## single Co adatom on Ta(110) with Sb in a quarter of its top layer
r2SCAN+rVV10 results
remark: the adatom is metastable, as it's lower once it enters or rearranges the surface; the adatom is partly embedded, or the surface buckles under it; functionals disagree on its spin; the added element's arrangement is assumed
adatom–Ta bond length (shortest) at the most stable site: 2.35 Å
height h at the preferred adsorption site, above the top atom of the clean surface: 0.83 Å
QTAIM (Bader) charge at the minimum-energy site: -0.60 e
adatom spin moment magnitude (Hirshfeld) at the preferred adsorption site: 1.37 Bohr magnetons

## a single W adatom on Cu(111) with Ta in a quarter of its top layer
r2SCAN+rVV10 results
remark: a lower site may have been missed; the adatom is metastable, as it's lower once it enters or rearranges the surface; the adatom is partly embedded, or the surface buckles under it; the added element's arrangement is assumed
adatom–Ta bond length (shortest) at the most stable site: 2.29 Å
height h at the preferred adsorption site, above the top atom of the clean surface: 1.55 Å
QTAIM (Bader) charge at the minimum-energy site: 0.06 e
adatom spin moment magnitude (Hirshfeld) at the preferred adsorption site: 0.54 Bohr magnetons

## a single Os adatom on bare θ-TaN(0001), ending in Ta
rev-vdW-DF2 results
adatom–Ta bond length (shortest) at the most stable site: 2.49 Å
height h at the preferred adsorption site, above the top atom of the clean surface: 1.85 Å
QTAIM (Bader) charge at the minimum-energy site: -0.96 e
adatom spin moment magnitude (Hirshfeld) at the preferred adsorption site: 0.00 Bohr magnetons